{"compound": "Si–O bond cleavage in Si(OSiH3)(OH)2-OH (a cluster model of SiO2) by HF in aqueous solution", "system": "extra explicit waters: 3, etchant: 1 M, mechanism: associative", "method": "PBE0-D3(BJ)/SMD//B3LYP-D4", "remark": "this method missed its lab check; the change with temperature is unreliable", "log10 k (Eyring, per bond, k in s⁻¹, 80 °C, 1 M etchant)": 2.9}
{"compound": "single missing O atom in a stack of amorphous HfO2 between two TiN(111) electrodes with 5.2 further O atoms per nm²", "system": "interface #2, 1.6 Å from the electrode's outermost atomic layer, first shell of 3 Hf and 3 Ti, 8.6×10¹³/cm²", "method": "r²SCAN", "remark": "one site in one model; not checked against measurements", "defect formation energy, E_F set by the metal electrode, μ from the total energy of the O2 molecule [eV]": 5.36, "O scavenging energy, site to electrode interstitial (negative if favorable) [eV]": 6.45, "gettering energy of this site's O at pre-existing N vacancies in the electrode (negative = favorable) [eV]": 0.47}
{"compound": "Sr⁺ formation from Sr(O2CH)⁺ via O2CH loss in the gas phase", "method": "ωB97M-V//ωB97X-D3(BJ)", "remark": "not checked against measurements", "D(0 K) [eV]": 5.38}
{"compound": "α-CaF2", "system": "Na_{Ca}, most stable geometry for each charge state", "method": "HSE06", "remark": "not checked against measurements", "one third of the trace of the isotropic elastic dipole tensor, Tr(P)/3, in the -1 charge state with the Fermi energy at the valence-band edge (positive if the defect expands the lattice) [eV]": 2.4}
{"compound": "bare (100) surface of MgO", "system": "etch step *OH + *OH → *O + H2O(g) (H2O forming from OH and a neighbouring OH; once the site has reacted with 2 HCl), A_cell = 1.41 nm²", "method": "r²SCAN+rVV10", "calculated thin-slab band gap including surface states after the reaction step and removal of any gaseous product [eV]": 3.24}
{"compound": "a shorted capacitor of polar (Pca21) Hf0.5Zr0.5O2 (001) between Mo(110) electrodes", "system": "8 cation planes thick, ordered alloy, bcc Mo strained to fit the film, abrupt single-domain model, polarization counted from cubic fluorite, polarized from bottom to top, with one O vacancy between cation planes 4 and 5 from the bottom, on a site that is threefold in the bulk, one per 79 Å², neutral cell", "method": "RPBE on r²SCAN+rVV10 geometries", "remark": "not checked against measurements", "vacancy formation energy E_f (O2 reference at 0 K, no correction) [eV]": 5.82}
{"compound": "clean Ru(0001) surface", "system": "C atom (in C14H17Ru; bonded to 3 C and Ru; C-C 1.44 to 1.50 Å, C-Ru 2.18 Å) of the adsorbed product of the step Ru(EtCp)2 → C14H17Ru* + H* (Ru(EtCp)2 dissociates at a C-H bond of an ethyl's CH3), areal coverage of 0.99 per square nanometer", "method": "r²SCAN ΔSCF on r²SCAN+rVV10 geometries", "remark": "not checked against measurements; the product may have lower forms", "core-level C 1s binding-energy shift (relative to C bonded to 3 C and Ru in gaseous Ru(EtCp)2, after adding the adsorbate-free surface's work function) [eV]": 0.45, "initial-state part of the C 1s shift (relative to C bonded to 3 C and Ru in gaseous Ru(EtCp)2, after adding the adsorbate-free surface's work function) [eV]": 2.57, "final-state (screening) part of the C 1s shift (relative to C bonded to 3 C and Ru in gaseous Ru(EtCp)2, after adding the adsorbate-free surface's work function) [eV]": -2.12}
{"compound": "cleavage of hydrogen from surface-bound CH2CC, with CHCC and H both staying adsorbed, on θ-CuAl2(001) terminated by aluminum", "method": "harmonic transition-state theory on RPBE//rev-vdW-DF2", "remark": "the surface itself rearranges", "log10 k_fwd (s⁻¹) at 200 °C": -0.7, "log10 k_fwd (s⁻¹) at 300 °C": 1.8, "log10 k_fwd (s⁻¹) at 400 °C": 3.6, "log10 of the reverse rate constant in s⁻¹ at 300 °C, per site at unit coverages": 5.3}